Computed values

DFT-r2SCAN predicts that rutile NbO2 [P42/mnm] has a bulk modulus of 254 GPa. In experiments on NbO2 (tetragonal, I41/a), the bulk modulus is 235.42 GPa (296 K, adiabatic, Hill average from single-crystal constants, ultrasonic pulse).
DFT-r2SCAN predicts that Ir2InP [Pmmn] has a bulk modulus of 189 GPa.